Calculated properties

Crystal & Symmetry & Method & Density of states at the Fermi level with spin-orbit coupling [per eV per atom] \\
\hline
actinium platinum phosphide (AcPtP) & P6₃/mmc & r2SCAN & 0.23 \\